Simulation summary

We ran r2SCAN+rVV10 on Nb2W2S5Se3 (#1) and found that its density of states within about 0.4 eV of the Fermi level is 0.362 states/eV per atom.